Compound  Symmetry  Functional  Remark  Largest atomic moment [μB]  Magnetisation [T]  Size of the spin polarisation at Fermi level [%]  Lead of parallel spins over the best other order [meV per magnetic atom]
HfYGe  P4/nmm, #129  r2SCAN meta-GGA  the magnetic order is undecided  0.11  0.01  21  0.0
GaNi6Si  P4/mmm, #123  r2SCAN meta-GGA  -  0.27  0.17  74  13